Calculated properties

PET-OMat-S (machine-learned potential) run on AsMoNi(10-10) surface (No. 189), 20.6-Å-thick slab finished: surface energy = 1.6 J/m²
DFT-LDA run on CN3Ti2V2(11-20) surface (No. 166), 7.4-Å-thick slab (remark: doubtful: it includes the strain energy of another functional's geometry) finished: surface energy = 3.1 J/m²